ωB97M-V/SMD//B3LYP-D4 with no outer waters gives the aqueous conversion of [SnCl(H2O)3]⁺ (seesaw, singlet) to [SnCl(H2O)2]⁺ (trigonal pyramidal, singlet) (balanced by liquid water) (remark: not checked against measurements) a standard Gibbs free energy change at 25 °C of 5.5 kJ/mol.
r2SCAN ΔSCF on r2SCAN+rVV10 geometries gives a C atom (bonded to 3 F and C) of intact adsorbed CF3COOH on clean Cu(111) (adsorbate coverage of 1.14 per nm²) (remark: not checked against measurements) an initial-state component of the C 1s binding-energy shift with respect to C bonded to 3 F and another C in the free CF3COOH molecule (vacuum-referenced by adding the adsorbate-free surface's work function) of 0.38 eV.
r2SCAN-D4//ωB97X-D3(BJ) predicts that the gas-phase dissociative ionization e⁻ + AlMe2(SH) → AlMe(SH)⁺ + CH3 + 2 e⁻ (remark: not checked against measurements) has a thermodynamic energy threshold E_thr at 0 K of 10.04 eV.
DFT (r2SCAN) predicts that tin at a substitutional site complexed with hydrogen in an interstitial position in diamond cubic elemental silicon (charge +1, Cs symmetry, local vibrational mode: the highest of 2, mainly a stretch of Si-H) has a KE(defect H)/KE(mode) of 0.98 and a vibration angle of the defect's H atom from a ⟨111⟩ direction of 6 degrees.
r2SCAN+rVV10 gives a gain peak (mostly the bend of NH bonded to two Si; the higher in wavenumber of 2 such) in the infrared difference spectrum (after less before, reacting groups only, field normal to the surface, 20 cm-1 line width) of the step N-H* + SiMe2(NMe2)2 → N-SiMe(NMe2)2* + CH4 on β-phase Si3N4 (0001) surface with areal densities of 6.0 NH2/nm² and 6.0 NH/nm² (A_cell = 1.5 nm²) (remark: not checked against measurements; the product may have lower forms) a gain in integrated IR intensity per cell, taken as that of one line of matching height of 47 km/mol.
hybrid DFT (HSE06) gives carbon in an interstitial position in 2H-molybdenum(IV) selenide (remark: a lower state may be missing; this method missed its lab check) a (0/-1) acceptor level above the valence band of 0.84 eV, a (0/-1) acceptor level below the conduction band of 0.57 eV, a (-1/-2) double acceptor level above the valence band of 1.09 eV and a (-1/-2) double acceptor level below the conduction band of 0.33 eV.
RPBE predicts that a single rhodium adatom on rhodium (111) with antimony on a quarter of the top-layer lattice sites (remark: the same calculation in r2SCAN+rVV10 missed its lab check on metal adatoms; the added element's arrangement is assumed) has an adatom adsorption energy E_ads (gas-phase atom as zero, negative if bound) of -3.352 eV.
r2SCAN + Boltzmann transport with a constant mean free path predicts that α-Ta3Ge (structure optimized with r2SCAN) (remark: this method missed its lab check) has an apparent Hall density at T = 295 K based on the magnitude of the average R_H of 0.715 ×10²² cm⁻³ and a Hall mobility per nanometre of carrier mean free path (T = 295 K) of 2.61 cm²/Vs.
RPBE//rev-vdW-DF2 predicts that CH2CH2CCCHCHC(ads) on Ir(211) (remark: the same calculation in rev-vdW-DF2 missed its lab check) has a formation energy w.r.t. CH4(g) + H2(g) of 8.50 eV.
optB88-vdW//rev-vdW-DF2 predicts that the reaction AlH* → Al* + H* on Al-terminated Al3Ti(110) (remark: this method puts whole depositions too far uphill) has a reaction energy with each species adsorbed separately of 0.07 eV.
rev-vdW-DF2 gives the reaction IrCl* → Ir* + Cl* on Al/Ir-terminated IrAl(110) (remark: this method missed its lab check) an energy barrier for the surface reaction from the adsorbed initial state of 0.64 eV.
harmonic transition-state theory on rev-vdW-DF2 predicts that I atom transfer from adsorbed SiClI to the Si-terminated Mo3Si(110) surface, leaving SiCl* (remark: this method missed its lab check on barriers) has a log10(k_f/s⁻¹) at 200 °C of 11.2, a log10(k_f/s⁻¹) at 300 °C of 11.5, a log10(k_f/s⁻¹) at 400 °C of 11.7 and a log10 of the reverse rate constant in s⁻¹ at 300 °C, per site at unit coverages of 10.2.
r2SCAN+rVV10 gives pseudomorphic Ta on Mo(100) a pseudomorphic strain of the layer relative to its own body-centred cubic (100) plane (positive when stretched) of -4.6 %.
ωB97M-V//r2SCAN+rVV10 predicts that the reaction OH* + phenol → OPh* + H2O on methylated a-SiO2 representing SiOCH, with surface densities of 2.8 nm⁻² for Si-CH3 and 1.4 nm⁻² for OH (slab cell with a surface area of 1.45 nm²) (remark: r2SCAN+rVV10 missed its lab check on barriers; one patch of a glass that a learned potential made; the slab may have a lower form) has an activation energy from the adsorbed state of 1.49 eV and a transition-state energy referenced to the reactants at infinite separation of 0.61 eV.
RPBE//rev-vdW-DF2 predicts that breakdown of CHCHCHC already adsorbed on Al-terminated θ-CuAl2(001) into co-products CHCHC* and CH* (remark: not checked against measurements) has a reaction energy with each species adsorbed separately of -0.51 eV.
DFT (r2SCAN) gives interstitial Au in amorphous W2N (largest interstitial voids as initial sites, relaxed, arithmetic mean over sites) (remark: not checked against measurements; a learned potential made the glass; the glass settled further at some sites) an E_sol (ref. bulk Au) of 0.33 eV.